First-principles data

[r²SCAN+rVV10] Rb₂MoO₂S₂ (C2/c, no. 15): electron density-of-states effective mass = 4.0 m₀, N_C (300 K) = 2e+20 cm^-3, energy separation to the next conduction band = 0.35 eV, hole effective mass m_p* = 1.9 m₀, valence band DOS mass = 4.2 m₀, effective density of states in the valence band at 300 K = 2.1e+20 cm^-3
[r²SCAN+U] Mg₁₄FeCrO₁₆ (Pmmm, no. 47): electron density-of-states effective mass = 15 m₀, N_C (300 K) = 1.4e+21 cm^-3, gap to the next-higher conduction band in the same spin channel = 0.01 eV, hole effective mass m_p* = 13 m₀, valence band DOS mass = 11 m₀, effective density of states in the valence band at 300 K = 9.2e+20 cm^-3
[r²SCAN+rVV10] ordered Mg₀.₅Zn₀.₅Te (Pmn2₁, no. 31): electron density-of-states effective mass = 0.27 m₀, N_C (300 K) = 3.5e+18 cm^-3, energy separation to the next conduction band = 0.00 eV, hole effective mass m_p* = 0.91 m₀, valence band DOS mass = 1.1 m₀, effective density of states in the valence band at 300 K = 3e+19 cm^-3
[r2SCAN] Ge2ClF4 (P1): electron density-of-states effective mass = 1.6 m₀, N_C (300 K) = 5.2e+19 cm^-3, energy separation to the next conduction band = 0.73 eV, hole effective mass m_p* = 5.6 m₀, valence band DOS mass = 7.8 m₀, effective density of states in the valence band at 300 K = 5.5e+20 cm^-3
[r2SCAN] Ce₂PuS₆ (Immm, no. 71): electron density-of-states effective mass = 13 m₀, N_C (300 K) = 1.1e+21 cm^-3, gap to the next-higher conduction band in the same spin channel = 0.00 eV, hole effective mass m_p* = 0.88 m₀, valence band DOS mass = 1.4 m₀, effective density of states in the valence band at 300 K = 4.3e+19 cm^-3
[r2SCAN] CeYAsO₂ (I4mm, no. 107): electron density-of-states effective mass = 24 m₀, N_C (300 K) = 3e+21 cm^-3, energy separation to the next conduction band = 0.00 eV, hole effective mass m_p* = 0.71 m₀, valence band DOS mass = 2.6 m₀, effective density of states in the valence band at 300 K = 1e+20 cm^-3
[r2SCAN] Ac₂WN₄ (C2/m, no. 12): electron density-of-states effective mass = 0.50 m₀, N_C (300 K) = 8.9e+18 cm^-3, energy separation to the next conduction band = 0.79 eV, hole effective mass m_p* = 1.6 m₀, valence band DOS mass = 2.5 m₀, effective density of states in the valence band at 300 K = 9.9e+19 cm^-3
[r²SCAN+rVV10] RbFeSe2 (C2/c): electron density-of-states effective mass = 4.6 m₀, N_C (300 K) = 2.5e+20 cm^-3, gap to the next-higher conduction band in the same spin channel = 0.03 eV, hole effective mass m_p* = 1.1 m₀, valence band DOS mass = 1.7 m₀, effective density of states in the valence band at 300 K = 5.8e+19 cm^-3
[r2SCAN] PbYCuO₃ (Cmcm, no. 63): electron density-of-states effective mass = 4.7 m₀, N_C (300 K) = 2.5e+20 cm^-3, energy separation to the next conduction band = 0.00 eV, hole effective mass m_p* = 1.4 m₀, valence band DOS mass = 3.8 m₀, effective density of states in the valence band at 300 K = 1.9e+20 cm^-3
[r2SCAN] Fr₂AmO₂F₄ (C2/m, no. 12): electron density-of-states effective mass = 16 m₀, N_C (300 K) = 1.7e+21 cm^-3, gap to the next-higher conduction band in the same spin channel = 0.39 eV, separation between the spin-up and spin-down conduction band minima = 0.91 eV, hole effective mass m_p* = 35 m₀, valence band DOS mass = 14 m₀
[r²SCAN+U] FeSnSbO6 (P-31c): electron density-of-states effective mass = 16 m₀, N_C (300 K) = 1.6e+21 cm^-3, gap to the next-higher conduction band in the same spin channel = 0.02 eV, hole effective mass m_p* = 2.9 m₀, valence band DOS mass = 6.4 m₀, effective density of states in the valence band at 300 K = 4e+20 cm^-3
[r2SCAN] CaNp4O12 (C2/m): electron density-of-states effective mass = 10 m₀, N_C (300 K) = 8.2e+20 cm^-3, gap to the next-higher conduction band in the same spin channel = 0.00 eV, hole effective mass m_p* = 33 m₀, valence band DOS mass = 18 m₀, effective density of states in the valence band at 300 K = 1.9e+21 cm^-3